Simulation summary

- SnSc₂CdO₆ (space group R3): SevenNet-l3i5 (machine-learned potential) (remark: without LO-TO splitting) highest optical phonon frequency at Γ 610 1/cm
- PdCoV₆ (space group Pm3̄): r²SCAN average volume per atom 13 Å³/atom
- Ag₈Ta (space group I4/mmm): EAM (force field) average volume per atom 18 Å³/atom
- PtPd₂La₃Li₃Si₃ (space group Imm2): PET-OMAD-S (machine-learned potential) (remark: without LO-TO splitting) highest optical phonon frequency at Γ 392 1/cm
- Zn₅Mg₂S₄Se₃ (space group R3m): HSE calculated Eg (direct) 2.783 eV
- Ir₂MnTa (space group Pmmm), under an applied pressure of 8 GPa: GGA-PBEsol (remark: not the ground state) net magnetic moment μ 0.0 μB per atom
- CoTaSe₅ (space group Cmcm): PBEsol+DMFT calculated E_gap 0.0 eV
- CuAgPtCo (space group Pmm2), same cell size and shape as CoNiAgCu: r²SCAN net magnetic moment μ 0.5 μB per atom
- C4H5IN2O (space group P-1), at 4 GPa: rVV10 (remark: doubtful: the cell isn't fully relaxed) hole effective mass (harmonic mean over directions) 2.322 m0
- MoNb₂Se₂Te₄ (space group P3m1): vdW-DF-C09 (remark: doubtful: it includes the strain energy of another functional's geometry) ΔEf -0.5 eV atom⁻¹
- ordered ZnGa₀.₅Al₀.₅ (space group C2/m), +1.2% (001) biaxial strain: HSE (remark: doubtful: the k-mesh, or the interpolation on it, may be too coarse) average DOS within approximately ±0.2 eV of the Fermi level 0.288 states/eV per atom, average vF 14.16 10⁵ m/s
- SnCoAg₂S₄ (space group I4̄), +0.5% (001) biaxial strain: HSEsol calculated E_gap 1.8 eV
- Al₆NiRhCo₄ (space group Imm2), -0.5% [001] uniaxial strain: GGA-PBEsol net magnetic moment μ 0.1 μB per atom
- YAuAg (space group I4mm): GGA-PBEsol average DOS within approximately ±0.2 eV of the Fermi level 0.372 states/eV per atom, average vF 6.187 10⁵ m/s
- V₂Ti₂C₃ (space group C2/m), -2.25% (001) biaxial strain: GFN1-xTB (tight binding) average volume per atom 10 Å³/atom
- C₄H₁₆Cl₆N₂Pt (space group Immm), under an applied pressure of 8 GPa: HSE06+D3 calculated Eg (direct) 3.272 eV